First-principles data

## gas-phase dissociative electron attachment e⁻ + GaCpCl2 → GaCl2⁻ + Cp
PBE0-D3(BJ)//ωB97X-D3(BJ) results
remark: not checked against measurements
thermochemical threshold at 0 K: -0.40 eV

## gas-phase dissociative electron attachment e⁻ + Mg(NMe2)2 → Mg(NMe2) + NMe2⁻
PBE0-D3(BJ)//ωB97X-D3(BJ) results
remark: not checked against measurements
thermochemical threshold at 0 K: 2.23 eV

## the gas-phase dissociative electron attachment e⁻ + Si2H5(NiPr2) → SiH3SiH2NCH(CH3)2⁻ + iPr, parent molecule: (diisopropylamino)disilane
PBE0-D3(BJ)//ωB97X-D3(BJ) results
remark: not checked against measurements
thermochemical threshold at 0 K: 1.31 eV

## gas-phase dissociative electron attachment e⁻ + SnCl2(NCMe) → SnCl(NCMe) + Cl⁻, NCMe: acetonitrile
ωB97M-V//ωB97X-D3(BJ) results
remark: not checked against measurements
thermochemical threshold at 0 K: 0.50 eV